Calculations on the reaction Al(N(CH3)3)* → Al* + N(CH3)3* on Al/Cu-terminated θ-CuAl2(101) with rev-vdW-DF2 yield an Al-N bond length in the transition state (breaking bond) of 3.21 angstrom, an imaginary frequency of the transition state (magnitude, rigid slab) of 53 cm^-1, a transition-state net Bader charge of the adsorbate of 0.26 e and a ZPVE correction to the forward barrier height of -0.06 eV. With rev-vdW-DF2, we obtain for the reaction Al(N(CH3)2)3* → Al(N(CH3)2)2* + N(CH3)2* on Al-terminated RuAl(100) precovered with 1.9 dmbd per nm² (1.61 nm² cell, dmbd: 2,3-dimethylbutadiene) (remark: the layer rearranges into a higher form than its reference, and a lower one may exist) an Al-N bond length in the transition state (breaking bond) of 3.18 angstrom, an imaginary frequency of the transition state (magnitude, rigid slab) of 109 cm^-1, a transition-state net Bader charge of the adsorbate of -0.50 e and a ZPVE correction to the forward barrier height of 0.07 eV. Calculations on Al(Me-amd)Cl2 dissociation on Al-terminated Ni2Al3(10-11) (Al(Me-amd)Cl2* → AlCl2* + Me-amd*) (Me-amd: N,N'-dimethylacetamidinate) with rev-vdW-DF2 (remark: the barrier may be far too high, as the path may not begin at the reactant's lowest pose) yield an Al-N bond length in the transition state (breaking bond) of 2.64 angstrom, an imaginary frequency of the transition state (magnitude, rigid slab) of 63 cm^-1, a transition-state net Bader charge of the adsorbate of -1.72 e and a ZPVE correction to the forward barrier height of 0.00 eV.